| compound | case | method | remark | piezoelectric constant d33,f of a clamped film (along its normal) [pm/V] |
|---|---|---|---|---|
| ZrO₂ in the polar orthorhombic Pca2_1 phase | (011) film at +3% biaxial strain, single domain, axis 1 the long one and 3 along the polarization as counted from fluorite | r²SCAN+rVV10 | not checked against measurements | -3.84 |